1. SnSiO4 [P21]: MACE-MPA-0 (machine-learned potential) VRH shear modulus G 29.38 GPa, aggregate Young's modulus Y (VRH) 67.24 GPa, Voigt-Reuss-Hill Poisson ratio ν_VRH 0.144, longitudinal sound velocity v_l (polycrystalline) 4.366 km s⁻¹, transverse acoustic velocity v_T in polycrystalline form 2.814 km s⁻¹, Debye temperature derived from elastic moduli 367.1 K
2. Mg2LaCo9 [R-3m]: PET-OMat-S (machine-learned potential) (remark: without LO-TO splitting) maximum zone-center phonon frequency (no LO-TO splitting) 291 cm⁻¹
3. Al2AsSb [P3m1]: WC wavenumber of the lowest-lying optical phonon at the Brillouin zone centre (negative if imaginary) 53.74 cm⁻¹
4. YLuO3 [P3m1]: PBEsol m_e* 0.43 mₑ
5. GaAlN2 [P3m1], uniaxial strain ∥ [11-20]: -2.25%, transverse dimensions constant: GW (G0W0 from PBE) calculated E_g (direct) 4.540 eV
6. Y2Pd2Pb [P4/mbm], +1% uniaxial deformation along [001]: PBEsol uniaxial stress σ (positive in tension) 0.776 GPa
7. Sn2S2SeTe, freestanding sheet: PET-OMat-S (machine-learned potential) (remark: doubtful: the cells may differ in a second way, such as a distortion that only some of them made, so their differences needn't come from the stated change) formation enthalpy -0.25 eV per atom
8. ZrTiS4 [P21212]: GFN1-xTB (tight binding) volume 19.7 Å³ per atom